DFT results

1. P42/mnm GeO2 (100) on an I41/a NbO2 (100) substrate: r2SCAN+rVV10 interfacial work of separation 1.46 J m⁻², minimum distance across the interface d_min 1.88 Å, interface dipole Δ 1.40 eV